DFT results

We ran r2SCAN, harmonic on KAgZnF4 in I4mm and found that its lowest zone-centre optical mode frequency calculated with r2SCAN (negative if imaginary) is -21 cm^-1, its highest optical phonon frequency at the Gamma point calculated with r2SCAN without LO/TO splitting is 469 cm^-1, its lowest r2SCAN phonon frequency at zone-boundary points q = G/2 (negative if imaginary) is -74 cm^-1, its frequency of the most unstable phonon mode from r2SCAN (negative, or 0 if all modes are stable) is -74 cm^-1 and its ω_max (r2SCAN) is 539 cm^-1.